Computed values

Compound & Symmetry & Functional & Fully quasi-harmonic mean linear thermal expansivity at room temperature computed with r2SCAN [10⁻⁶/K] & Fraction of the positive contribution to thermal expansion canceled by modes with negative Grüneisen parameters at room temperature (r2SCAN) [%] & lab value \\
\hline
tetragonal In2SbP & I-42d, tetragonal & r2SCAN meta-GGA & 5.8 & 18 & - \\
hexagonal TaInS2 & P-6m2, hexagonal & r2SCAN meta-GGA & 17.9 & 4 & - \\
orthorhombic V5B6 & Cmmm, orthorhombic & r2SCAN meta-GGA & 5.4 & 0.00 & - \\
rock-salt TiC & Fm-3m & r2SCAN meta-GGA & 6.0 & 0.00 & linear thermal expansion coefficient 7.7 10⁻⁶/K (NaCl type, 298 to 1273 K) \\
hexagonal AlScCO & P63mc, hexagonal & r2SCAN meta-GGA & 6.5 & 0.00 & - \\
full-Heusler SnPd2Sc & - & r2SCAN+rVV10 & 17.5 & 0.00 & - \\
monoclinic ReN2 & P21/c, monoclinic & r2SCAN meta-GGA & 3.3 & 0.00 & - \\